Computed values

Crystal & Theory & Remark & Result \\
\hline
amorphous As25Se75 & a learned potential & - & density 4.202 g/cm³; number density 32.458 atoms/nm³; mean coordination 2.252 \\
non-crystalline Ta–Ti–W–O (13.7 at.% Ta, 7.4 at.% Ti, 7.4 at.% W and 71.4 at.% O) & r2SCAN+rVV10 & a learned potential made the glass; this method failed its lab check; its conductivities tend to be low & Allen-Feldman thermal conductivity (100 K) 0.344 W/(m K); Allen-Feldman thermal conductivity (150 K) 0.462 W/(m K); Allen-Feldman thermal conductivity (200 K) 0.546 W/(m K); Allen-Feldman thermal conductivity (250 K) 0.607 W/(m K); Allen-Feldman thermal conductivity (400 K) 0.713 W/(m K); Allen-Feldman thermal conductivity (500 K) 0.748 W/(m K) \\